{"formula": "amorphous oxide of In and Zn in the atomic ratio 5:1", "case": "In atom (bonded to 6 O at 2.11 to 2.44 Å), quenched sample no. 4, free of defects", "xc": "DFT (r2SCAN)", "remark": "such values missed their lab check, which had only other elements; a learned potential made the glass", "¹¹⁵In nuclear quadrupole coupling constant (C_Q) [MHz]": 165, "asymmetry parameter η of the electric field gradient tensor": 0.71}
{"formula": "amorphous In-Ga-Zn-O (In:Ga:Zn = 2:3:1)", "case": "Zn atom (bonded to 4 O; 3.46 Å from the defect) at an O vacancy (charge +2; the missing O was bonded to 1 In and 2 Ga; nearest metals Ga at 2.4 Å, In at 2.5 Å, Ga at 3.4 Å, In at 3.4 Å and Ga at 3.4 Å)", "xc": "DFT (r2SCAN)", "remark": "such values missed their lab check; a learned potential made the glass; includes a lasting rearrangement of the glass", "⁶⁷Zn C_Q [MHz]": -26.5, "asymmetry parameter η of the electric field gradient tensor": 0.32}
{"formula": "clean monoclinic HfO₂(001) slab", "case": "surface Hf atom (bonded to 6 O, and to F of the adsorbate; 1.0 Å below the adsorbate-free surface's top heavy atom) beside reacted ClF3 (split into ClF (on O) and 2 × F (on Hf)), adsorption density 0.95 nm⁻²", "xc": "r2SCAN on r2SCAN+rVV10 geometries", "remark": "the surface is metastable, as it has a lower form; other products may be lower", "Bader atomic charge q(Hf) in the electronic ground state [e]": 2.65, "Bader charge on core-ionised Hf, counting the hole's positive charge [e]": 2.80}
{"formula": "amorphous oxide of Ga and Zn in the atomic ratio 2:1", "case": "O atom (bonded to 3 Ga; 2.73 Å from the defect) at an O vacancy holding one H (charge +1; as H on metal; the missing O was bonded to 3 Ga; nearest metals Ga at 1.7 Å, Ga at 2.1 Å, Ga at 3.0 Å, Ga at 3.0 Å and Zn at 3.1 Å)", "xc": "HSE06 on r2SCAN geometries", "remark": "such values missed their lab check; a learned potential made the glass", "¹⁷O C_Q [MHz]": 5.93}
{"formula": "porous OSG low-k dielectric (SiCOH) with Si:CH3 = 3:2 (represented by Si₂₇C₁₈O₄₅H₅₄)", "case": "reaction Si-CH3 + CH3OH → Si-OCH3 + CH4 of one molecule with one Si-CH3 bond, one bond chosen as representative, 1.84 Å long, coordination 3 O + 1 C at the attacked Si and 3 H + 1 Si at the leaving C, angles to the bond at that C 109°, 111°, 112°", "xc": "rev-vdW-DF2 on r2SCAN+rVV10 geometries", "remark": "not checked against measurements; the glass is a bond-switching model", "energy of the pre-reaction complex relative to the gas-phase molecule and the bare glass [eV]": -0.51}
{"formula": "hydroxylated anatase TiO2(001), with 4.7 terminal OH per nm²", "case": "N atom (in C11H24HfN3; bonded to 2 C and Hf; N-C 1.44 to 1.45 Å, N-Hf 2.01 Å) of reacted HfCp(NMe2)3 (turned into C11H24HfN3 (with H from the slab, on O)), coverage 0.78 per nm²", "xc": "PBEsol ΔSCF on r2SCAN+rVV10 geometries", "remark": "not checked against measurements; the real surface's full reconstruction is left out; other products may be lower", "nitrogen 1s core-electron binding-energy shift relative to N bonded to 2 C and Hf in gaseous HfCp(NMe2)3, averaged over 3 such atoms [eV]": -0.16}
{"formula": "reaction Ni(dmap)2* → Ni(dmap)* + dmap* on Al/Ni-terminated NiAl(110) precovered with 4.9 C2H5 per nm²", "case": "1.64 nm² cell, dmap: 1-dimethylamino-2-propoxide", "xc": "RPBE//rev-vdW-DF2", "remark": "the layer rearranges into a higher form than its reference, and a lower one may exist; the clean surface was searched harder than the layer; the saddle is mainly another motion than the bond's breaking; it binds differently on the clean surface; DFT didn't follow the whole path; the clean surface's value is doubtful", "coverage-induced shift of the transition-state energy from its clean-surface value, both relative to the gas phase [eV]": 2.25}
{"formula": "Rh(CH₂CHCH₂)₃ adsorbed on Rh(211) with an H precoverage of 11.2 nm⁻²", "case": "1.78 nm² of surface per periodic cell", "xc": "optB88-vdW//rev-vdW-DF2", "remark": "the same calculation in rev-vdW-DF2 missed its lab check on clean surfaces", "adsorption energy E_ads (negative = bound) [eV]": -2.22}
{"formula": "orthorhombic RhSi (rhodium silicide)", "sg": "Pnma", "case": "sulfur hopping between interstitial positions, sulfur substitutes for and ejects a lattice silicon atom during migration, along [010], where diffusion is fastest, exposed to H₂S and H₂ at 1 bar each, hypothetical dilute solid solution with no compound formed", "xc": "RPBE + harmonic transition-state theory on rescaled r2SCAN geometries and vibrations", "remark": "not checked against measurements", "base-10 logarithm of the permeability in atoms per meter per second at 100 °C": -48.6, "base-10 logarithm of the permeability in atoms per meter per second at 400 °C": -18.2, "base-10 logarithm of the permeability in atoms per meter per second at 800 °C": -3.9}
{"formula": "amorphous SrTiO₃ network", "case": "reaction Ti-O + H2 → Ti-H + H-O of one molecule with one Ti-O bond, at one 1.84 Å bond picked for a low product, with the attacked Ti bonded to 5 O, and the leaving O to 1 Ti and 4 Sr at angles of 89°, 95°, 105° and 159° to the bond", "xc": "transition-state theory on r2SCAN+rVV10", "remark": "not checked against measurements; a learned potential made the glass; other bonds change too; the search is unsure in glasses with a metal; reducing the cations instead may be far more favourable; the attacked bond doesn't fully break; no tunnelling or back reaction", "log10 of the reaction rate per bond in s⁻¹ at 400 °C, in equilibrium with the gas at 1 bar": -3.1, "log10 of the reaction rate per bond in s⁻¹ at 900 °C, in equilibrium with the gas at 1 bar": 1.0}
{"formula": "deprotonation of aqueous [Co(C₂H₈N₂)(H₂O)₄]³⁺ to give [Co(C₂H₈N₂)(OH)(H₂O)₃]²⁺ and H⁺", "case": "ligand, in any protonation state: ethylenediamine", "xc": "LC-ωPBE-D3(BJ)/SMD//B3LYP-D4 with no outer waters and a literature proton hydration energy", "remark": "the same calculation in ωB97M-V/SMD missed its lab check; the method's mean absolute error on like measurements is 4.1 log units", "acidity constant pK_a at 25 °C": -1.2}
{"formula": "amorphous Nb2O5", "case": "reaction Nb-O + H2 → Nb-H + H-O of one molecule with one Nb-O bond, at one 1.89 Å bond picked as typical, with the attacked Nb bonded to 7 O, and the leaving O to 2 Nb at an angle of 139° to the bond", "xc": "r2SCAN on r2SCAN+rVV10 geometries", "remark": "not checked against measurements; a learned potential made the glass; the search is unsure in glasses with a metal", "energy of the pre-reaction complex relative to the gas-phase molecule and the bare glass [eV]": 0.16}
{"formula": "cubic InP (indium(III) phosphide)", "sg": "F4̄3m", "case": "Cu substituting for In at the P core of the full 60° dislocation, Burgers vector 1/2⟨110⟩, line along ⟨110⟩, glide plane (111), core structure: glide set, with a 5/7 ring and a single period, one defect per 16.7 Å of line", "xc": "DFT (r2SCAN)", "remark": "this method missed its lab check in Si; the core shifts or is rebuilt, so it depends on the defects' spacing", "dislocation binding energy of the defect with charge 0, positive if attractive [eV]": 1.51}
{"formula": "clean (0001) face of α-phase Al₂O₃", "case": "band of the C-H stretch of CH3 bonded to N (the higher in wavenumber of 2 such; 2 modes per cell) at the reacting site after the step SiMe2(NMe2)2 → SiMe2(NMe2)* + NMe2*, cell covering 1.4 square nanometres", "xc": "r2SCAN+rVV10", "remark": "not checked against measurements; other bonds also changed, which the equation doesn't show; the product may have lower forms", "infrared intensity I⊥ (per cell, field perpendicular to the surface plane) [km/mol]": 9.6}
{"formula": "amorphous oxide of In and Ga in the atomic ratio 2:1", "case": "O atom (neighbours Ga at 1.86 Å (which has 4 O), Ga at 1.89 Å (6 O), In at 2.17 Å (6 O)), defect-free, melt-quenched sample 8, broadened by 1 eV, energy scale aligned to the experimental peak of ZnO", "xc": "LAK with a full core hole on r2SCAN geometries", "remark": "such values missed their lab check; a learned potential made the glass", "O K-edge absorption onset at a cross section of 0.25 Mb [eV]": 532.56, "E_centroid (O K-edge XAS, 528–548 eV) [eV]": 538.65, "energy of the 1st of 2 peaks in the oxygen K-edge X-ray absorption spectrum [eV]": 534.9, "energy of the 2nd of 2 maxima in the oxygen K-edge X-ray absorption spectrum [eV]": 539.2}
{"formula": "silicon (amorphous, hydrogenated, 10 at.% H, cell formula H₁₂Si₁₀₈)", "case": "reaction Si-H + CH3OH → Si-OCH3 + H2 of one molecule with one Si-H bond, at a single 1.5 Å bond chosen to give a low transition state, with the attacked Si bonded to H at 1.50, Si at 2.35, Si at 2.45 and Si at 2.49 Å and the departing H bonded to 1 Si", "xc": "r2SCAN+rVV10", "remark": "barely checked against measurements; a learned potential made the glass; other bonds change too; some cells of the glass have a lower form; probably about 0.2 eV too low, to judge by coupled cluster on molecules; counted from a lower form of the glass", "transition-state energy relative to the gas-phase molecule and pristine glass [eV]": 1.21}
{"formula": "short-circuited TaC(111)/ZnO(0001)/TaC(111) capacitor with a wurtzite film and C-terminated electrodes", "case": "8 cation planes thick, rock-salt TaC strained to fit the film, abrupt single-domain model, at the interface that the polarization points toward", "xc": "r2SCAN+rVV10", "remark": "not checked against measurements", "Zn(film)–C(electrode) contacts per unit interface area [per nm²]": 11.1, "shortest Zn(film)–C(electrode) distance [Å]": 2.03, "interatomic distance averaged over Zn(film)···C(electrode) contacts [Å]": 2.03, "Zn(film)–Ta(electrode) contacts per unit interface area [per nm²]": 22.2, "shortest Zn(film)–Ta(electrode) distance [Å]": 3.48, "interatomic distance averaged over Zn(film)···Ta(electrode) contacts [Å]": 3.49}
{"formula": "otherwise clean Si(001)-2×1", "case": "reaction CH2* → CH* + H* (decomposition of an adsorbed fragment; the group's H moves to a surface Si atom that is two bonds from its site) bridging the two atoms of one dimer (Si and Si), 2.36 nm² cell", "xc": "rev-vdW-DF2//r2SCAN+rVV10", "remark": "not checked against measurements", "reaction energy (ΔE_rxn) [eV]": 0.62, "energy of reaction to the product, lowest-energy site found [eV]": 0.54}
{"formula": "transition state of the gas-phase abstraction Ti(N(CH3)2)2Cl2 + SiH3 → Ti(N(CH3)2)2Cl + SiH3Cl", "case": "on the S = 1/2 spin surface", "xc": "ωB97X-D3(BJ)", "absolute frequency of the imaginary mode [cm⁻¹]": 148, "additional inter-reactant Ti–Si bond distance [Å]": 2.70, "Mayer bond order (MBO) of the additional Ti–Si bond linking the reactants": 0.47, "total Hirshfeld charge of the reactant 1 fragment [e]": -0.03, "net unpaired spin population on the atoms from the first reactant": 0.68}
{"formula": "bare Au(111)", "case": "ordered monolayer of the thiol C11H22S (R-SH → RS* + ½ H2, R = undec-10-enyl), 4.58 molecules per nm², 1 per cell", "xc": "rev-vdW-DF2", "remark": "not checked against measurements; without the metal adatoms that real thiolates bind; without the herringbone reconstruction", "average reaction energy per adsorbate (uncoated surface and gas as reference, negative = favourable) [eV]": -1.39, "reaction energy per unit area relative to the uncoated surface and gas-phase molecules (negative = favorable) [eV/nm²]": -6.3}
{"formula": "tetragonal Ti₂CN", "sg": "I4₁/amd", "case": "vacancy-mediated niobium diffusion, atomically ordered alloy, impurity substituting for titanium and paired with a vacant titanium site", "xc": "optB86b-vdW on r2SCAN geometries", "remark": "the same calculation in r2SCAN missed its lab check", "diffusion activation energy at constant vacancy concentration [eV]": 4.48}
{"formula": "amorphous SiO2 with 4.1 OH per nm²", "case": "C atom (in C2H7O2Si; bonded to 3 H and Si) of the adsorbed product of the step O-SiMe(OMe)2* + H2O → O-SiMe(OH)(OMe)* + MeOH (earlier: SiMe(OMe)3 binds at O-H and loses OMe as MeOH), coverage 0.69 per nm²", "xc": "PBEsol ΔSCF on r2SCAN+rVV10 geometries", "remark": "not checked against measurements; one small patch, and a learned potential made the glass; the surface is metastable, as it has a lower form; the product may have lower forms", "core-level C 1s binding-energy shift (relative to C bonded to 3 H and Si in gaseous SiMe(OMe)3) [eV]": 0.00}
{"formula": "wurtzite aluminum nitride", "sg": "P6₃mc", "case": "vacancy on the nitrogen sublattice paired with germanium replacing aluminum, charge +1, spin 1/2, about Cs symmetry, nucleus: Al with 3 N at 1.86 to 1.89 Å, 3.11 Å from the atom with the most spin, mean of 2 alike", "xc": "hybrid DFT (HSE06)", "remark": "the isotropic part lacks core polarization", "isotropic component of the aluminum-27 hyperfine interaction [MHz]": 110, "axial part b of the aluminum-27 hyperfine interaction (A∥ = A_iso + 2b) [MHz]": 10.0}
{"formula": "wurtzite GaN", "sg": "P63mc", "case": "interstitial Ir, charge 0, spin 1/2, about Cs symmetry, nucleus: Ga with 4 N at 1.95 to 1.99 Å and 1 Ir at 2.58 Å, 2.58 Å from the atom with the most spin, mean of 2 alike", "xc": "DD-PBE0 on HSE06 geometries", "CQ(⁶⁹Ga) [MHz]": 12.2, "atomic spin population (Voronoi partitioning) [electrons]": -0.001}
{"formula": "monoclinic gallia", "case": "chlorine replacing oxygen paired with beryllium replacing gallium, charge +1, spin 1/2, on the Ga site with 4 O at a mean 1.84 Å and the O site with 3 Ga at a mean 1.91 Å, about C1 symmetry, nucleus: Ga with 6 O at 1.91 to 2.10 Å, 2.1 Å from the atom with the most spin", "xc": "DD-PBE0 on HSE06 geometries", "remark": "the isotropic part lacks core polarization", "Fermi contact term for ⁶⁹Ga [MHz]": -32.8, "⁶⁹Ga anisotropic hyperfine parameter b (A∥ = a + 2b) [MHz]": -0.41}
{"formula": "oxygen interstitial (O_i) in the vicinity of the SiO₂–4H-SiC(112̄0) interface", "case": "7.4 Å into 4H-SiC from interface 2, bonded to 1 C + 1 Si at charge 0 and to 4 Si at charge -2", "xc": "DFT (r2SCAN)", "remark": "one site in one model; one charge is only metastable; the same calculation in HSE06 missed its lab check", "ε(0/-1) − E_VBM, 4H-SiC [eV]": 3.02}
{"formula": "added Cr atom in a-Si₃N₄", "case": "in the 0 charge state, mean over the most stable site of each cell", "xc": "HSE06 on r2SCAN geometries", "remark": "not checked against measurements; a learned potential made the glass; the guest binds to a flaw of the glass in some cells; the glass settled further in some cells", "solution energy relative to a free Cr atom [eV]": -2.77}
{"formula": "CH₂CH* dissociating to C₂H₂* + H* on Al/Cu-terminated θ-CuAl₂(101)", "xc": "r2SCAN+rVV10//rev-vdW-DF2", "remark": "the same calculation in rev-vdW-DF2 missed its lab check", "activation energy from the adsorbed reactant [eV]": 1.20}
{"formula": "a bilayer of MoSSe (S-Mo-Se from the bottom) on MoSSe (Se-Mo-S from the bottom) sliding from AbA BcB to AbA CaC stacking", "case": "at -4% biaxial strain, sites lettered from the bottom, anions in capitals", "xc": "HSE06-D3(BJ) on r2SCAN+rVV10 geometries", "remark": "not checked against measurements", "change in the electrostatic potential rise from the vacuum below to the vacuum above [mV]": 99.4, "2D ferroelectric polarization (half the magnitude of the out-of-plane dipole change per area on switching) [pC/m]": 0.440}
{"formula": "free-standing monolayer 1H-MoS₂ at 2% biaxial tension with two S vacancies, one in each face and as close as possible, plus one adsorbed Ta atom", "xc": "r2SCAN+rVV10", "remark": "this method missed its lab check", "E_sheet + E_free atom − E_sheet+atom at the most stable site [eV]": 6.93, "transition-state energy for penetration relative to the free atom [eV]": -4.33, "adsorption energy at the most stable site relative to bulk Ta, negative if more stable than the bulk [eV]": 1.38, "transition-state energy for passing through the sheet, relative to bulk Ta [eV]": 3.98, "energy of the most strongly bound site measured from the adatom state on the pristine sheet [eV]": -3.47, "energy difference between the penetration transition state and an adatom on the pristine sheet, positive if the transition state is higher [eV]": -0.87}
{"formula": "amorphous oxide of Ga and Zn in the atomic ratio 1:2", "case": "O atom (bonded to 1 Ga and 2 Zn; 2.81 Å from the defect) at interstitial H (charge -1; as a hydroxyl; nearest metals Zn at 2.4 Å, Zn at 2.4 Å, Zn at 2.7 Å, Zn at 2.9 Å and Ga at 3.3 Å)", "xc": "HSE06 on r2SCAN geometries", "remark": "such values missed their lab check; a learned potential made the glass; metals trap two of the electrons, and in HSE06 such forms are almost never as stable as charge +1; includes a lasting rearrangement of the glass", "¹⁷O C_Q [MHz]": 4.02}
{"formula": "amorphous oxide of In and Ga in the atomic ratio 1:5", "case": "O atom (neighbours Ga at 1.86 Å (which has 4 O), Ga at 1.92 Å (3 O), Ga at 1.98 Å (5 O); 2.4 Å from the defect) at an O vacancy (charge 0; the missing O was bonded to 1 In and 2 Ga; nearest metals In at 1.4 Å, Ga at 1.5 Å, Ga at 2.5 Å, In at 3.4 Å and Ga at 3.6 Å)", "xc": "HSE06 ΔSCF on r2SCAN geometries", "remark": "not checked against measurements; a learned potential made the glass", "XPS chemical shift ΔEb of the O 1s level relative to its mean in the defect-free film [eV]": 0.10}